## antifluorite Li2Te in Fm-3m
PBEsol's harmonic phonons, and in part a learned potential's expansion of a structure that it relaxed and DFT didn't results
zero-point shift of the gap: -108 meV
shift of the gap at 300 K from the static crystal's: -161 meV
change of the gap with temperature near 300 K: -0.324 meV/K